Calculated properties

La2AgAu6 (space group #164), 197Au Mössbauer spectroscopy
functional: r²SCAN
quadrupole splitting (Au): -1.34 mm/s
field gradient Vzz (Au): -12.6 ×10²¹ V/m²
field gradient's asymmetry (Au): 0.01

Mn5Ir (space group #65), 193Ir Mössbauer spectroscopy
functional: r²SCAN
quadrupole splitting (Ir): -1.02 mm/s
field gradient Vzz (Ir): -6.61 ×10²¹ V/m²
field gradient's asymmetry (Ir): 0.17

CaPdAu2 (space group #166), 197Au Mössbauer spectroscopy
functional: r²SCAN
quadrupole splitting (Au): -2.84 mm/s
field gradient Vzz (Au): -25.1 ×10²¹ V/m²
field gradient's asymmetry (Au): 0.65

Nb5Rh4Ir (space group #123), 193Ir Mössbauer spectroscopy
functional: r²SCAN
quadrupole splitting (Ir): 0.79 mm/s
field gradient Vzz (Ir): 5.15 ×10²¹ V/m²
field gradient's asymmetry (Ir): 0.00